Computed values

With HSE, we obtain for a (110)-oriented surface of tetragonal Ag₂Ca₃Zn (space group No. 123) (slab thickness = 10.2 Å) a work function of 2.96 eV. Calculations on a (110)-oriented surface of cubic RhSbZn (space group No. 216) (slab thickness = 17.1 Å) with HSE yield a work function of 4.62 eV. Calculations on a (110) film of Ba3Zn2Ge4 (about 8 Å thick (on the ordered crystal's own axes), with Hg for the outermost Zn) with GGA-PBEsol yield a work function of 3.04 eV. Calculations on a (100)-oriented surface of tetragonal LaMg₂Zn₂ (space group No. 139) (slab thickness = 8.6 Å) with rMS-RPBEl yield a work function of 3.15 eV. With r²SCAN, we obtain for a (101̄0)-oriented surface of trigonal LiNaS₄Ta₂ (space group No. 164) (slab thickness = 11.6 Å) a work function of 4.40 eV. Calculations on a (001)-oriented surface of tetragonal RuTa₂ (space group No. 139) (slab thickness = 19.3 Å) with r2SCAN+SOC yield a work function of 4.29 eV. Calculations on a (100) film of Au₃Sn₄ (thickness t ≈ 8 Å (ordered-cell indices), Bi substitution at the outermost Sn sites) with GGA-PBEsol yield a work function of 4.19 eV. Calculations on a (110) film of NiFe (about 9 Å thick ({100} on the underlying cubic axes), with Ru for the outermost Fe) with r²SCAN yield a work function of 4.78 eV. Calculations on a (101̄0)-oriented surface of hexagonal HfZr₂ (space group No. 191) (slab thickness = 8.6 Å) with rMS-RPBEl yield a work function of 3.11 eV. Calculations on a (010) film of TaWMo2 (about 9 Å thick (on the ordered crystal's own axes), with Ru for the outermost Mo) with GGA-PBEsol yield a work function of 4.65 eV. With HSE, we obtain for the (001) surface of Zr2BN (space group Cmcm) (6.4 Å film) a work function of 3.32 eV. Calculations on a (110)-oriented surface of monoclinic CNbTa₃ (space group No. 12) (slab thickness = 12.5 Å) with optB88-vdW yield a work function of 3.79 eV.